DFT results

We ran r²SCAN-L on trigonal AlPd3Sc2 (P-3m1) and found that its density of states within about 0.4 eV of the Fermi level is 0.574 states/eV per atom.

We ran r²SCAN+D3(BJ)-ATM on monoclinic Ti2S2SeTe (Pm) and found that its density of states within about 0.4 eV of the Fermi level is 0.580 states/eV per atom.

We ran HSE06 on monoclinic AlMoHf6 (C2/m) and found that its density of states within about 0.4 eV of the Fermi level is 0.661 states/eV per atom.

We ran rev-vdW-DF2 on monoclinic Bi7Ba4Sb (P2/m) and found that its density of states within about 0.4 eV of the Fermi level is 0.520 states/eV per atom.

We ran r²SCAN+rVV10 on an In_Si center in hexagonal pentatitanium trisilicide (P63/mcm) (1-in-12 replacement) and found that its density of states within about 0.4 eV of the Fermi level is 0.648 states/eV per atom.

When a neutral C vacancy (next to 6 Mo) in VMo3Ga2C2 (P3m1) (32-atom cell) is calculated with HSE12s, the density of states within about 0.4 eV of the Fermi level is 0.408 states/eV per atom.

We ran r²SCAN+SOC on monoclinic Ge2Si2C (Cm) and found that its density of states within about 0.4 eV of the Fermi level is 0.038 states/eV per atom.

We ran BEEF-vdW on Ti3PtO (I4/mcm) and found that its density of states within about 0.4 eV of the Fermi level is 0.986 states/eV per atom.

When As substituting for Si in Lu5Si3 (P63/mcm) (8.33% As) is calculated with HSE06, the density of states within about 0.4 eV of the Fermi level is 0.392 states/eV per atom.

When an In_Al center in rhombohedral AlPd6Ba2As (R-3m) (1-in-4 replacement) is calculated with PBEsol, the density of states within about 0.4 eV of the Fermi level is 0.377 states/eV per atom.

We ran r²SCAN+rVV10 on hexagonal Co6SiGe2 (P-62m) and found that its density of states within about 0.4 eV of the Fermi level is 0.841 states/eV per atom, its spin polarisation near the Fermi level is -70.04 % and its largest spin moment on one atom is 1.397 μB.

When GdTe2 (P4/nmm) is calculated with PBEsol (remark: doubtful), the density of states within about 0.4 eV of the Fermi level is 1.328 states/eV per atom.

We ran EV93 on orthorhombic IrTiO4 (Pmn21) and found that its density of states within about 0.4 eV of the Fermi level is 0.323 states/eV per atom.

When a Cs_Ba center in hexagonal barium disilicide (P6/mmm) (1-in-12 replacement) is calculated with HSE06, the density of states within about 0.4 eV of the Fermi level is 0.435 states/eV per atom.

When a K_La center in tetragonal Co2LaBP (I4mm) (1-in-5 replacement) is calculated with LDA, the density of states within about 0.4 eV of the Fermi level is 0.587 states/eV per atom.

We ran BEEF-vdW on a Hg_Al center (3-fold site) in rhombohedral Al2Ga2N3P (R3m) (1-in-8 replacement) and found that its density of states within about 0.4 eV of the Fermi level is 0.051 states/eV per atom.

When a Si_P center (next to 1 Al and 3 Ga) in rhombohedral Al3Ga2N3P2 (R3m) (1-in-8 replacement) is calculated with HSE06, the density of states within about 0.4 eV of the Fermi level is 0.068 states/eV per atom.

When a V_Y^{0} center in NaCl-type yttrium monoselenide (32 atoms per supercell) is calculated with PBEsol, the density of states within about 0.4 eV of the Fermi level is 0.462 states/eV per atom.

We ran PBEsol on a Mo_As^{0} center (site 1 of 2) in hexagonal Mo3Rb2As3 (P-6m2) (32 atoms per supercell) and found that its density of states within about 0.4 eV of the Fermi level is 0.432 states/eV per atom.

We ran r²SCAN+rVV10 on a neutral Mo vacancy (next to 6 Mo and 2 Ti) in TiMo8 (I4/mmm) (27-atom cell) and found that its density of states within about 0.4 eV of the Fermi level is 0.673 states/eV per atom.

When B2 TiCo (Pm-3m) is calculated with AM05, the density of states within about 0.4 eV of the Fermi level is 1.224 states/eV per atom, the spin polarisation near the Fermi level is 10.53 % and the largest spin moment on one atom is 0.747 μB.

When a neutral Si-on-Te antisite (next to 2 Cu and 2 Si) in Cu2SiTe3 (Cm) (30-atom cell) is calculated with PBEsol, the density of states within about 0.4 eV of the Fermi level is 0.288 states/eV per atom.

We ran v2-sregTM on monoclinic SnTi2NbS8 (C2) and found that its density of states within about 0.4 eV of the Fermi level is 0.347 states/eV per atom.

When a La_Al^{0} center in tetragonal AlCuLaSi2 (I-4m2) (25 atoms per supercell) is calculated with r²SCAN+SOC, the density of states within about 0.4 eV of the Fermi level is 0.369 states/eV per atom.

We ran MS1 on a Si_S center in 1T-niobium disulfide (dopant: Si, 12.5%) and found that its density of states within about 0.4 eV of the Fermi level is 0.477 states/eV per atom.

When a vanadium substitutional on Ta in tetragonal Ta2Sr3O7 (I4/mmm) (1-in-4 replacement) is calculated with HSE06, the density of states within about 0.4 eV of the Fermi level is 0.099 states/eV per atom, the spin polarisation near the Fermi level is -16.54 %, the net spin moment of the cell is 3.166 μB and the largest spin moment on one atom is 2.212 μB.

When tetragonal AlNb14Ti (P4/mmm) is calculated with HSE06, the density of states within about 0.4 eV of the Fermi level is 1.004 states/eV per atom.

When P substituting for C in ScZrSnC (P-6m2) (1 in 8) is calculated with HISS, the density of states within about 0.4 eV of the Fermi level is 0.273 states/eV per atom.

When Hf2TiV2N5 (R3m) is calculated with PBEsol, the density of states within about 0.4 eV of the Fermi level is 0.539 states/eV per atom.

We ran r²SCAN+rVV10 on Zn substituting for Co in CoSi4 (I4/mmm) (1 in 5) and found that its density of states within about 0.4 eV of the Fermi level is 0.334 states/eV per atom.

When LaIrSiN (P4/nmm) is calculated with HSE12s+SOC, the density of states within about 0.4 eV of the Fermi level is 0.251 states/eV per atom.

When a Bi_Sc center (6-fold site) in rhombohedral Sc7CBr12 (R3) (dopant: Bi, 14.3%) is calculated with LDA (remark: doubtful: a missing or small moment may come from starting with too little spin, or none), the density of states within about 0.4 eV of the Fermi level is 0.385 states/eV per atom.